Computed values

With rev-vdW-DF2, we obtain for hexagonal Ti5In3 (P6_3/mcm, hexagonal) an electronic DOS in a window of about ±0.4 eV centered on the Fermi energy of 1.242 states/eV per atom.

Calculations on NiWSe4 (P2/c) with r2SCAN meta-GGA yield a ⟨d_NN⟩ (Se site, 3-fold coordination) of 2.467 Å.

Calculations on inverse perovskite Sc3InN with rev-vdW-DF2 yield an E_f of -1.3 eV/atom.

With r2SCAN meta-GGA, we obtain for tetragonal NiCo2Ge2 (P4/mbm, tetragonal) (under 5 GPa) a unit-cell parameter a of 6.607 Å, a c lattice constant of 2.668 Å, a density ρ of 9.178 g/cm³, an average nearest-neighbour interatomic distance of 2.346 Å, a shortest Co–neighbor distance in the first coordination shell of 2.311 Å and a longest Co bond length in the first coordination shell of 2.879 Å.

With DFT-LDA, we obtain for CePt2Zn3 (P6/mmm) (-3% biaxial strain in the (0001) plane) an electronic DOS in a window of about ±0.2 eV centered on the Fermi energy of 1.187 states/eV per atom and a maximum atom-resolved spin moment of 0.001 Bohr magnetons.

Calculations on tetragonal Y2PdMn3Ga4 (P-4m2, tetragonal) with r2SCAN meta-GGA yield an electronic DOS in a window of about ±0.2 eV centered on the Fermi energy of 0.504 states/eV per atom, a degree of spin polarisation around E_F of -9.32 % and a maximum atom-resolved spin moment of 4.029 Bohr magnetons.

Calculations on monoclinic K2AlInSb2 (Cm, monoclinic) with HSE06 hybrid DFT yield an E_f of -0.4 eV/atom.

Calculations on rhombohedral ScHf3Co8 (R3m, rhombohedral) with HSE06 hybrid DFT (remark: doubtful: a missing or small moment may come from starting with too little spin, or none) yield an electronic DOS in a window of about ±0.4 eV centered on the Fermi energy of 0.824 states/eV per atom.

With DFT (PBEsol), we obtain for a sheet of CdPb5O6 (on the lattice of CdSn5O6) (remark: doubtful) an ionisation energy of 4.7 eV.

Calculations on Ni3Co3Ga2 (Pmmm) with DFT (PBEsol) yield a V/N of 11 Å3/atom.

Calculations on tetragonal SrAgTeCl (P4/nmm, tetragonal) with r²SCAN0 yield a theoretical E_g^dir of 3.299 eV.

With HSE06 hybrid DFT, we obtain for tetragonal Cd2Hg2ZnSe5 (I-4m2, tetragonal) (uniaxially strained by +1% along [001]) an average strain perpendicular to the loading direction of -0.417 %.

With HSE06 hybrid DFT, we obtain for Cr3Au (Cmmm) (remark: not the ground state; doubtful; without LO-TO splitting) a highest-frequency Γ mode without LO–TO splitting of 300 cm^-1.

Calculations on Zr4Ir4FeCoNi2Al4 (I-42m) (+4.5% biaxial strain in the (001) plane) with r2SCAN meta-GGA yield an electronic DOS in a window of about ±0.4 eV centered on the Fermi energy of 0.491 states/eV per atom and a degree of spin polarisation around E_F of 10.69 %.

With rev-vdW-DF2, we obtain for W3MoSe4Te4 (Cm) (-1% uniaxial strain along [100]) (remark: doubtful) an electron band mass of 0.53 m_0.

Calculations on Ag2HfSe3 (C2/m) with HSE06 hybrid DFT yield a ⟨d_NN⟩ (Ag site, 7-fold coordination) of 2.893 Å.

With PET-OMat-S (machine-learned potential), we obtain for Cr5Al (C2/m) an E_f of 0.0 eV/atom.

With HSE06+D3, we obtain for triclinic C3Se8 (P-1, triclinic) a theoretical E_g^dir of 2.158 eV.

Calculations on Zn2Hg2S3Te (Pmmm) with DFT-LDA yield an electronic DOS in a window of about ±0.2 eV centered on the Fermi energy of 0.294 states/eV per atom.

With DFT (PBEsol), we obtain for triclinic In2GaAl2BAs6 (P1, triclinic) (P1 site ordering, fraction of unlike pairs = 60%) a total energy minus that of the Cm configuration in which 30% of pairs are unlike of -0.184 meV per atom.

With GW (G0W0@r²SCAN), we obtain for monoclinic Cu4Zr2Te5S (Cm, monoclinic) (+4.5% equibiaxial strain in (001)) a theoretical E_g^dir of 0.929 eV.

Calculations on tetragonal CrNi6Sb (P4/mmm, tetragonal) with PBEsol+DMFT yield a maximum dynamically screened moment of a d shell in the paramagnetic state of 2.836 Bohr magnetons and a max. instantaneous d moment of 3.279 Bohr magnetons.

Calculations on Sc4TeSe5 (C2) (+3.6% uniaxial strain along [100], other dimensions held) with DFT (PBEsol) yield a theoretical E_g^dir of 0.852 eV.

With HSE06 hybrid DFT, we obtain for triclinic CaMgO4 (P-1, triclinic) (P-1 site ordering, fraction of unlike pairs = 58%) a V/N of 11 Å3/atom.